According to PBE+U, trigonal ordered Ba₀.₆Sr₀.₄MnO₃ (space group P3̄m1) has a formation energy per atom of -2.46 eV/atom.